Calculated properties

According to r²SCAN+rVV10, Mg1 O1 Sr3 [Pm-3m] has an electronic density of states near the Fermi level (within about 0.2 eV) of 0.708 states/eV per atom.
At the HSE06 hybrid DFT level, Pb1 V5 [Cmmm] shows an electronic density of states near the Fermi level (within about 0.2 eV) of 0.548 states/eV per atom, a shear modulus (VRH average) of 77.89 GPa, an E_VRH of 204.1 GPa, a Poisson's ratio from the Hill-averaged bulk and shear moduli of 0.310, a speed of sound (longitudinal, polycrystalline) of 5.689 km s⁻¹ and an aggregate shear-wave velocity VS of 2.984 km s⁻¹.
According to OFR2, Au1 Ta2 [Fmmm] has an electronic density of states near the Fermi level (within about 0.2 eV) of 0.641 states/eV per atom and a mean carrier speed at the Fermi energy of 5.117 10⁵ m/s.
At the GGA-PBEsol level, Al1 Cu1 Zr1 [Imma] (-1.5% uniaxial strain along [010]) shows an electronic density of states near the Fermi level (within about 0.2 eV) of 1.150 states/eV per atom, an energy difference ΔE with respect to the unstrained lattice of 2.405 meV/atom and a σ (uniaxial, tension positive) of -3.352 GPa.
At the HSE12 level, Ir2 Lu1 Ti2 [I4/mmm] shows an electronic density of states near the Fermi level (within about 0.2 eV) of 0.653 states/eV per atom.
At the GGA-PBEsol level, TaMoRuRh5 [Pmm2] (on the lattice of TaMoRuCo5) shows an electronic density of states near the Fermi level (within about 0.2 eV) of 0.463 states/eV per atom.
At the HSE06 hybrid DFT level, Pd1 Ta4 [I4/m] (at 10 GPa) shows an electronic density of states near the Fermi level (within about 0.2 eV) of 0.665 states/eV per atom.
According to rMGGAC, Pd3 Se1 [Cmcm] has an electronic density of states near the Fermi level (within about 0.2 eV) of 0.359 states/eV per atom.
According to r2SCAN meta-GGA, In3 Mn1 Ru2 [P4/mmm] has an electronic density of states near the Fermi level (within about 0.2 eV) of 0.416 states/eV per atom, a spin polarization near the Fermi level of -27.82 %, a shear modulus (VRH average) of 67.17 GPa, an E_VRH of 172.5 GPa, an elastic constant C11 of 190.6 GPa and an elastic constant C12 of 105.7 GPa.
At the DFT-LDA level, indium(II) sulfide [I4/mmm] (at 1.5 GPa) shows an electronic density of states near the Fermi level (within about 0.2 eV) of 0.064 states/eV per atom.
At the vdW-DF-C09 level, C2 Ni1 Sc1 [Amm2] shows an electronic density of states near the Fermi level (within about 0.2 eV) of 0.362 states/eV per atom and a mean carrier speed at the Fermi energy of 3.042 10⁵ m/s.
At the DFT-LDA level, disodium hexafluoroiridate [P-31m] shows an electronic density of states near the Fermi level (within about 0.2 eV) of 0.840 states/eV per atom, a spin polarization near the Fermi level of -87.25 % and a largest on-site spin moment of 0.582 μB.
According to BEEF-vdW, MgCoMn2B [P4/mmm] has an electronic density of states near the Fermi level (within about 0.2 eV) of 0.549 states/eV per atom, a spin polarization near the Fermi level of -71.79 % and a largest on-site spin moment of 2.750 μB.
According to LDA (VWN), Co2 Pt7 [P-31m] has an electronic density of states near the Fermi level (within about 0.2 eV) of 1.190 states/eV per atom, a spin polarization near the Fermi level of -36.63 % and a largest on-site spin moment of 1.990 μB.
According to SCAN, V5MnSi2 [P-4m2] has an electronic density of states near the Fermi level (within about 0.2 eV) of 0.613 states/eV per atom.
According to HISS, Nb2 Ni1 S4 Se2 [C2/m] (+2.4% shear strain between [001] and [010]) has an electronic density of states near the Fermi level (within about 0.2 eV) of 0.111 states/eV per atom.